First-principles data

Within DFT (r2SCAN), an O atom (bonded to 1 In, 1 Ga and 1 Zn; 2.04 Å from the defect) at interstitial H (charge +1; as a hydroxyl; nearest metals Zn at 2.4 Å, Zn at 2.4 Å, In at 2.7 Å, In at 3.4 Å and Ga at 3.5 Å) in amorphous phase of In-Ga-Zn-O with 2:2:1 cation stoichiometry (remark: not checked against measurements; a learned potential made the glass; without the cell's charged background, about 0.2 eV higher per unit of positive charge; with the core hole its sign may differ) is found to have an O 1s XPS binding energy shift (initial-state approximation) referenced to the mean of all O sites in the defect-free film of -0.22 eV and an O 1s binding energy shift in the initial-state approximation, relative to the same atom without the defect of 0.22 eV.
Within DFT (r2SCAN), an O atom (neighbours Ga at 1.85 Å (which has 5 O), In at 2.08 Å (4 O), In at 2.10 Å (6 O); 3.79 Å from the defect) at an O vacancy (charge 0; the missing O was bonded to 3 In and 1 Ga; nearest metals In at 1.9 Å, In at 2.0 Å, In at 2.5 Å, Ga at 2.5 Å and Ga at 2.9 Å) in amorphous-phase InGaZnO4 (remark: not checked against measurements; a learned potential made the glass; with the core hole its sign may differ) is found to have an O 1s XPS binding energy shift (initial-state approximation) referenced to the mean of all O sites in the defect-free film of -0.11 eV and an O 1s binding energy shift in the initial-state approximation, relative to the same atom without the defect of -0.61 eV.
An O atom (bonded to 3 Zn; 2.78 Å from the defect) at interstitial H (charge -1; as a hydroxyl; nearest metals In at 2.6 Å, In at 2.6 Å, Zn at 2.7 Å, Zn at 2.8 Å and Zn at 3.0 Å) in amorphous phase of In-Ga-Zn-O with 2:1:2 cation stoichiometry was studied in DFT (r2SCAN) (remark: not checked against measurements; a learned potential made the glass; it may ionize in a larger cell; metals trap two of the electrons, and in HSE06 such forms are almost never as stable as charge +1; includes a lasting rearrangement of the glass; without the cell's charged background, about 0.2 eV higher per unit of positive charge; with the core hole its sign may differ), where its O 1s XPS binding energy shift (initial-state approximation) referenced to the mean of all O sites in the defect-free film equals -0.34 eV and its O 1s binding energy shift in the initial-state approximation, relative to the same atom without the defect equals 0.04 eV.
Within DFT (r2SCAN), an O atom (bonded to 2 In and 2 Ga; 3.28 Å from the defect) at interstitial H (charge -1; as a hydroxyl; nearest metals Ga at 2.4 Å, Zn at 2.7 Å, Ga at 2.9 Å, In at 3.1 Å and In at 3.2 Å) in amorphous In-Ga-Zn oxide (In:Ga:Zn = 1:3:2) (remark: not checked against measurements; a learned potential made the glass; metals trap two of the electrons, and in HSE06 such forms are almost never as stable as charge +1; includes a lasting rearrangement of the glass; without the cell's charged background, about 0.2 eV higher per unit of positive charge; with the core hole its sign may differ) is found to have an O 1s XPS binding energy shift (initial-state approximation) referenced to the mean of all O sites in the defect-free film of 0.31 eV and an O 1s binding energy shift in the initial-state approximation, relative to the same atom without the defect of -0.16 eV.
An O atom (bonded to 4 In; 3.33 Å from the defect) at interstitial H (charge -1; as a hydroxyl; nearest metals Ga at 2.4 Å, In at 2.4 Å, Zn at 2.6 Å, In at 2.8 Å and In at 3.1 Å) in amorphous In-Ga-Zn oxide (In:Ga:Zn = 10:1:1) was studied in DFT (r2SCAN) (remark: not checked against measurements; a learned potential made the glass; metals trap two of the electrons, and in HSE06 such forms are almost never as stable as charge +1; includes a lasting rearrangement of the glass; without the cell's charged background, about 0.2 eV higher per unit of positive charge; with the core hole its sign may differ), where its O 1s XPS binding energy shift (initial-state approximation) referenced to the mean of all O sites in the defect-free film equals 0.04 eV and its O 1s binding energy shift in the initial-state approximation, relative to the same atom without the defect equals -0.22 eV.
An O atom (bonded to 2 In, 1 Ga and 1 Zn; 2.74 Å from the defect) at interstitial H (charge +1; as a hydroxyl; nearest metals In at 2.5 Å, Zn at 2.5 Å, Zn at 2.5 Å, Ga at 2.9 Å and In at 3.2 Å) in amorphous In-Ga-Zn oxide (In:Ga:Zn = 1:1:2) was studied in DFT (r2SCAN) (remark: not checked against measurements; a learned potential made the glass; without the cell's charged background, about 0.2 eV higher per unit of positive charge; with the core hole its sign may differ), where its O 1s XPS binding energy shift (initial-state approximation) referenced to the mean of all O sites in the defect-free film equals 0.13 eV and its O 1s binding energy shift in the initial-state approximation, relative to the same atom without the defect equals -0.13 eV.
An O atom (bonded to 1 In and 3 Zn; 3.55 Å from the defect) at an O vacancy (charge 0; the missing O was bonded to 1 In and 3 Zn; nearest metals In at 1.9 Å, Zn at 2.0 Å, Zn at 2.5 Å, Zn at 2.6 Å and Zn at 3.3 Å) in In-Zn-O in the amorphous phase (In:Zn at. ratio 1:2) was studied in DFT (r2SCAN) (remark: not checked against measurements; a learned potential made the glass; the structure isn't a minimum in HSE06; includes a lasting rearrangement of the glass; with the core hole its sign may differ), where its O 1s XPS binding energy shift (initial-state approximation) referenced to the mean of all O sites in the defect-free film equals 0.13 eV and its O 1s binding energy shift in the initial-state approximation, relative to the same atom without the defect equals -0.35 eV.
An O atom (bonded to 2 In and 2 Zn; 3.62 Å from the defect) at interstitial H (charge -1; as a hydroxyl; nearest metals Ga at 2.5 Å, Zn at 2.6 Å, Zn at 2.6 Å, In at 2.6 Å and Zn at 2.7 Å) in amorphous In-Ga-Zn oxide (In:Ga:Zn = 1:1:4) was studied in DFT (r2SCAN) (remark: not checked against measurements; a learned potential made the glass; it may ionize in a larger cell; metals trap two of the electrons, and in HSE06 such forms are almost never as stable as charge +1; without the cell's charged background, about 0.2 eV higher per unit of positive charge; with the core hole its sign may differ), where its O 1s XPS binding energy shift (initial-state approximation) referenced to the mean of all O sites in the defect-free film equals 0.70 eV and its O 1s binding energy shift in the initial-state approximation, relative to the same atom without the defect equals -0.08 eV.
An O atom (bonded to 2 In and 1 Ga; 2.73 Å from the defect) at interstitial H (charge -1; as H on metal; nearest metals In at 1.8 Å, In at 2.6 Å, In at 3.2 Å, In at 3.4 Å and Ga at 3.4 Å) in amorphous phase of In-Ga-Zn-O with 1:2:1 cation stoichiometry was studied in DFT (r2SCAN) (remark: not checked against measurements; a learned potential made the glass; usually not the lowest form at this charge; without the cell's charged background, about 0.2 eV higher per unit of positive charge; with the core hole its sign may differ), where its O 1s XPS binding energy shift (initial-state approximation) referenced to the mean of all O sites in the defect-free film equals 0.14 eV and its O 1s binding energy shift in the initial-state approximation, relative to the same atom without the defect equals 0.16 eV.
Within DFT (r2SCAN), an O atom (neighbours Zn at 1.94 Å (which has 5 O), In at 2.08 Å (6 O), In at 2.13 Å (4 O); 2.72 Å from the defect) at an O vacancy holding one H (charge -1; as H on metal; the missing O was bonded to 2 In and 2 Zn; nearest metals In at 2.1 Å, Zn at 2.2 Å, Zn at 2.3 Å, In at 2.4 Å and In at 2.8 Å) in amorphous phase of In-Ga-Zn-O with 4:2:3 cation stoichiometry (remark: not checked against measurements; a learned potential made the glass; it may ionize in a larger cell; metals trap two of the electrons, and in HSE06 such forms are almost never as stable as charge +1; without the cell's charged background, about 0.2 eV higher per unit of positive charge; with the core hole its sign may differ) is found to have an O 1s XPS binding energy shift (initial-state approximation) referenced to the mean of all O sites in the defect-free film of -0.78 eV and an O 1s binding energy shift in the initial-state approximation, relative to the same atom without the defect of -0.45 eV.
Within DFT (r2SCAN), an O atom (bonded to 3 Ga; 2.60 Å from the defect) at interstitial H (charge -1; as H on metal; nearest metals Ga at 1.5 Å, Ga at 2.9 Å, Ga at 2.9 Å, Ga at 3.0 Å and Ga at 3.0 Å) in amorphous-phase Ga2O3 (remark: not checked against measurements; a learned potential made the glass; usually not the lowest form at this charge; includes a lasting rearrangement of the glass; without the cell's charged background, about 0.2 eV higher per unit of positive charge; with the core hole its sign may differ) is found to have an O 1s XPS binding energy shift (initial-state approximation) referenced to the mean of all O sites in the defect-free film of 0.19 eV and an O 1s binding energy shift in the initial-state approximation, relative to the same atom without the defect of 0.22 eV.
An O atom (bonded to 2 Ga and 1 Zn; 3.08 Å from the defect) at an O vacancy (charge 0; the missing O was bonded to 2 Ga and 2 Zn; nearest metals Zn at 1.7 Å, Ga at 1.8 Å, Ga at 1.8 Å, Zn at 2.6 Å and Zn at 3.1 Å) in Ga-Zn-O in the amorphous phase (Ga:Zn at. ratio 1:1) was studied in DFT (r2SCAN) (remark: not checked against measurements; a learned potential made the glass; with the core hole its sign may differ), where its O 1s XPS binding energy shift (initial-state approximation) referenced to the mean of all O sites in the defect-free film equals 0.10 eV and its O 1s binding energy shift in the initial-state approximation, relative to the same atom without the defect equals 0.05 eV.